First-principles data

| crystal | space group | system | theory | electron affinity [eV] |
|---|---|---|---|---|
| CdGa2HfO6 | P-3m1 | (10-10) surface, 5.9 Å film | DFT-LDA | 4.5 |